First-principles data

compound	symmetry	case	functional	result
ordered Sn0.125Ge0.125Si0.75	Cm	-0.8% equibiaxial strain in (010)	GFN1-xTB (tight binding)	elastic strain energy 1.416 meV per atom; mean biaxial stress (tension positive) -1.233 GPa
ordered SnIn0.5Al1.5O4	Cm	-	GGA-PBEsol	mean bond length between the Sn site and its 4 nearest neighbours 2.378 Å